We ran optB88-vdW//rev-vdW-DF2 on the surface reaction SiH₂OC(CF₃)(CHC(CF₃)(O))(ads) → hfac(ads) + SiH₂(ads) on Ru(0001) (hfac: hexafluoroacetylacetonate) (remark: the same calculation in rev-vdW-DF2 missed its lab check) and found that its transition-state energy relative to the adsorbed reactant is 0.37 eV.
When the reaction OH* → H* + O* on Si-terminated tetragonal MoSi2(112) precovered with 12.1 O per nm² (cell cross-section 1.24 nm^2) is calculated with r2SCAN+rVV10//rev-vdW-DF2 (remark: the same calculation in rev-vdW-DF2 missed its lab check on clean surfaces' barriers; the surface itself rearranges; the layer rearranges into a higher form than its reference, and a lower one may exist; the layer has a lower arrangement that the search missed; the barrier may be too high, as the path starts above the reactants' lowest state; may include a further rebuilding of the surface), the transition-state energy relative to the adsorbed reactant is 1.97 eV and the reverse barrier height, Eb,rev, from products at infinite separation on the surface is 1.55 eV.
When the decomposition of surface-bound MoHOCl₂ to surface-bound MoOCl₂ and hydrogen adatom on Mo(110) is calculated with RPBE//rev-vdW-DF2 (remark: a pose with a barely broken bond is lower; only an estimate, as no saddle converged), the transition-state energy relative to the adsorbed reactant is 0.08 eV.
We ran optB88-vdW//rev-vdW-DF2 on the reaction RhCp(CO)2* → RhCp(CO)* + CO* on Rh(111) precovered with 5.1 O per nm² (cell cross-section 1.57 nm^2) (remark: the same calculation in rev-vdW-DF2 missed its lab check on clean surfaces' barriers; the saddle has no imaginary mode on a rigid slab) and found that its transition-state energy relative to the adsorbed reactant is 0.06 eV, its ETS − E(gas-phase reactant) is -2.71 eV and its coverage-induced shift of the transition-state energy from its clean-surface value, both relative to the gas phase is 0.41 eV.
We ran RPBE//rev-vdW-DF2 on the decomposition of surface-bound PH₂ to surface-bound PH and hydrogen adatom on Ir(111) and found that its transition-state energy relative to the adsorbed reactant is 0.30 eV.